LiTaTeO$_6$ in Imma / DFT (PBEsol) / harmonic mean of the directional hole effective masses 1.299 m₀ / G$_{Hill}$ 83.59 GPa / polycrystalline Young's modulus (Hill) 201.7 GPa / Poisson's ratio (Voigt–Reuss–Hill average) 0.206 / isotropic aggregate V$_P$ 6.661 km s⁻¹
ScPtSb in F-43m, constrained to the ScNiSb lattice / r2SCAN meta-GGA / harmonic mean of the directional hole effective masses 0.277 m₀ / G$_{Hill}$ 78.03 GPa / polycrystalline Young's modulus (Hill) 209.3 GPa / elastic stiffness coefficient c$_{11}$ 306.5 GPa / elastic stiffness coefficient c$_{12}$ 175.7 GPa
Ti$_3$VO$_8$ in Cm / r2SCAN meta-GGA (remark: doubtful) / harmonic mean of the directional hole effective masses 4.696 m₀
K$_2$Sn$_2$Se$_5$ in C2/c, -1% (010) biaxial strain / DFT (PBEsol) / harmonic mean of the directional hole effective masses 0.843 m₀ / E(ε) − E(0) 0.841 meV/atom / direction-averaged in-plane stress σ$_{ip}$ (positive for tension) -0.441 GPa
BaCd$_2$P$_2$ in P-3m1 / DFT-LDA / harmonic mean of the directional hole effective masses 0.155 m₀
InGa3O6 in Cm, +2.4% uniaxial strain along [001] / DFT (PBE) (remark: doubtful: the differences between the cells may be largely numerical noise or rounding) / harmonic mean of the directional hole effective masses 3.485 m₀
α-sodium cobalt oxide / DFT (PBEsol) / harmonic mean of the directional hole effective masses 4.261 m₀
TiSi$_3$O$_8$ in C2/m, constrained to the GeSi$_3$O$_8$ lattice / GLLB-SC / harmonic mean of the directional hole effective masses 1.392 m₀
MnNiF4 in Cmmm, -1% biaxial strain in the (001) plane / DFT (PBEsol) (remark: doubtful) / harmonic mean of the directional hole effective masses 2.688 m₀
KBBF (KBe2BO3F2) in R32, -2.25% biaxial strain in the (0001) plane / DFT (PBE) (remark: doubtful) / harmonic mean of the directional hole effective masses 1.997 m₀
B3 beryllium sulfide, -3% [001] uniaxial strain / PBEsol+D3(BJ)-ATM / harmonic mean of the directional hole effective masses 0.434 m₀ / E(ε) − E(0) 4.756 meV/atom / uniaxial stress (tension positive) -3.567 GPa
YTaBr$_7$Cl in P1, -2.4% (100) biaxial strain / DFT-LDA / harmonic mean of the directional hole effective masses 1.562 m₀ / E(ε) − E(0) -1.478 meV/atom / direction-averaged in-plane stress σ$_{ip}$ (positive for tension) -0.085 GPa
KLi6BiO6 in R-3m / mBJ (remark: doubtful) / harmonic mean of the directional hole effective masses 1.481 m₀
GaBN$_2$ in Aem2 / vdW-DF-C09 (remark: doubtful) / harmonic mean of the directional hole effective masses 1.162 m₀
GaAl2N3 in P3m1 / DFT-LDA (remark: doubtful) / harmonic mean of the directional hole effective masses 0.582 m₀
Na$_6$Cl$_5$Br in Cmmm, -0.5% (010) biaxial strain / r2SCAN meta-GGA / harmonic mean of the directional hole effective masses 1.399 m₀
LaLuAl$_2$O$_6$ in Imm2 / DFT (PBEsol) (remark: doubtful) / harmonic mean of the directional hole effective masses 0.985 m₀
K$_4$BePAs in R3m / GLLB-SC (remark: doubtful) / harmonic mean of the directional hole effective masses 3.616 m₀
HfSiC2 in P3m1, +2% uniaxial strain along [0001], other dimensions held / AM05 / harmonic mean of the directional hole effective masses 0.715 m₀ / E(ε) − E(0) 3.726 meV/atom / uniaxial stress (tension positive) 4.718 GPa
SnSiGe$_2$O$_8$ in P-1, (001) plane strained biaxially by +1%, remaining dimensions unchanged / r2SCAN meta-GGA / harmonic mean of the directional hole effective masses 1.380 m₀ / E(ε) − E(0) 2.940 meV/atom / direction-averaged in-plane stress σ$_{ip}$ (positive for tension) 5.419 GPa
MgZnGe$_2$O$_6$ in Cm / rSCAN (remark: doubtful) / harmonic mean of the directional hole effective masses 4.470 m₀
InGa$_2$BN$_4$ in Cm, pressure: 10 GPa / PBE+D3(BJ) / harmonic mean of the directional hole effective masses 0.493 m₀
YGaO$_3$ in R-3c / PW91 / harmonic mean of the directional hole effective masses 1.181 m₀
MoSTe, freestanding sheet, uniaxial strain of -2% parallel to the shortest primitive vector / PBEsol+D3(BJ) (remark: doubtful) / harmonic mean of the directional hole effective masses 2.064 m₀
Mg5Se4Te in I-4m2 / DFT (PBEsol) / harmonic mean of the directional hole effective masses 0.709 m₀
ordered Zr$_{0.25}$Ti$_{0.75}$O$_2$ in Cm, (100) plane strained biaxially by -3%, remaining dimensions unchanged / GFN1-xTB (tight binding) (remark: doubtful) / harmonic mean of the directional hole effective masses 3.575 m₀
Hf$_2$SnO$_6$ in P-3m1, pressure: 7.5 GPa / DFT (PBEsol) / harmonic mean of the directional hole effective masses 0.962 m₀
MgGe3Cd2O6 in P4mm, at 3 GPa / DFT-LDA (remark: doubtful) / harmonic mean of the directional hole effective masses 1.079 m₀
Cu$_2$InGaO$_4$ in P2/m, -3% [100] uniaxial strain / DFT-LDA (remark: doubtful) / harmonic mean of the directional hole effective masses 1.057 m₀
ordered Sn$_{0.75}$Si$_{0.25}$C in P-43m / PBE+D3 / harmonic mean of the directional hole effective masses 0.514 m₀
TiO2-II in Pbcn, -1.5% biaxial strain in the (010) plane / vdW-DF-cx / harmonic mean of the directional hole effective masses 1.094 m₀ / E(ε) − E(0) 5.219 meV/atom / direction-averaged in-plane stress σ$_{ip}$ (positive for tension) -5.458 GPa; vs observed: unstrained TiO2 (anatase, I41/amd): hole mass 0.8 m_e
Pb2HfTiO6 in P4mm, +1.5% biaxial strain in the (100) plane, other dimensions held / DFT (PBE) / harmonic mean of the directional hole effective masses 0.596 m₀ / E(ε) − E(0) 3.900 meV/atom / direction-averaged in-plane stress σ$_{ip}$ (positive for tension) 3.248 GPa